crystal & space group & case & method & remark & result \\
\hline
Co$_{4}$Zn(101) & I4/m, #87 & 8.9 Å thick layer & HSE & doubtful: the cells may be in different spin or electronic states, so their differences needn't come from the stated change & work function 4.07 eV \\
SrNiGe2 & Cmmm & - & SG4 & - & theoretical band gap 0.00 eV \\
CuSbSe & P2$_{1}$3, #198 & - & GGA-PBEsol & - & lattice constant a 6.216 Å \\
TaPt$_{8}$(110) & I4/mmm, #139 & 5.9 Å thick layer & HSE & doubtful: it includes the strain energy of another functional's geometry & surface energy 1.83 J/m² \\
Fe$_{5}$Co$_{2}$Pt$_{2}$Ni(110) & P4mm, #99 & 5.7 Å thick layer & r²SCAN & - & theoretical band gap 0.00 eV \\
TiMo2NbSe8 & Pmm2 & P substituting for Se (next to 1 Mo and 2 Ti), 1 in 16 & HSE & - & density of states within about 0.4 eV of the Fermi level 0.315 states/eV per atom \\
HfNiAl5 & P4/mmm & Ti substituting for Hf, 1 in 4 & r2SCAN+rVV10 & - & density of states within about 0.4 eV of the Fermi level 0.372 states/eV per atom \\
MgZn$_{2}$Se$_{2}$Te(100) & Imm2, #44 & 6.2 Å thick layer & r²SCAN & - & surface energy 0.39 J/m² \\